Computed values

LDA gives Zn2ZrTiO6 (No. 146) (remark: doubtful) a mean electron mass of 3.18 m_e.

PBE gives NaAlTe2 (No. 140) a mean electron mass of 0.28 m_e.

GFN1-xTB (tight binding) gives Mo4Se5S3 (Cm) (+0.5% uniaxial strain along [010]) (remark: doubtful) a mean electron mass of 0.92 m_e.

GLLB-SC predicts that ZrSi2O6 (No. 21) (on the lattice of GeSi2O6) has a mean electron mass of 0.81 m_e.

PBE gives TiSiO4 (No. 65) (+1.5% biaxial strain in the (010) plane) a mean electron mass of 0.80 m_e.

PBE predicts that a two-dimensional (2D) nanosheet of ZrSn3S8 (+1.5% uniaxial strain in its plane, at right angles to a shortest lattice vector, other dimensions held) has a mean electron mass of 0.39 m_e.

PBE predicts that baddeleyite (ZrO2) (-1% biaxial strain in the (001) plane) has a mean electron mass of 1.39 m_e.

LDA gives GaAl5As6 (No. 25) (remark: doubtful) a mean electron mass of 0.34 m_e.

LDA predicts that InAl5N6 (No. 156) has a mean electron mass of 0.40 m_e.

LDA predicts that Na6Cr2O8BrCl (No. 99) (on the lattice of Ag6Cr2O8BrCl) (remark: doubtful) has a mean electron mass of 2.37 m_e.

r2SCAN predicts that a two-dimensional (2D) nanosheet of BN has a mean electron mass of 0.94 m_e.

LDA gives BaPbN2C2S2Cl2 (Pm) (-0.8% uniaxial strain along [010]) a mean electron mass of 0.80 m_e.

r2SCAN+SOC predicts that Pb3WO5BrCl (No. 63) (-3% biaxial strain in the (010) plane) (remark: doubtful) has a mean electron mass of 1.78 m_e.

PBE gives HfZrO4 (Pmmn) (+1.6% biaxial strain in the (001) plane) a mean electron mass of 0.93 m_e.

PBE predicts that Zn2SnO4 (No. 55) (+0.5% biaxial strain in the (001) plane) has a mean electron mass of 0.16 m_e. In experiments on unstrained Zn2SnO4 (Fd-3m), the electron mass is 0.23 m_e.

LDA gives a two-dimensional (2D) nanosheet of WMoO6 (+1.6% biaxial strain in its plane) a mean electron mass of 0.67 m_e.